First-principles data

Task: estimate the r2SCAN result for CaIrGaSn [Amm2, no. 38].
Answer: ħω_p (intraband, unscreened) 4.35 eV, lowest principal unscreened plasma frequency 3.17 eV, energy of the lowest plasmon mode 14.15 eV, Q_LSP (−ε′/ε″) at 633 nm 0.19, solar-weighted absorptance of an optically thick sample 44 % and luminous transmittance of a 10 nm thick film 36 %